Cd2ZnS2Se in I4mm by GGA-PBEsol => computed band gap E<sub>g</sub> 0.00 eV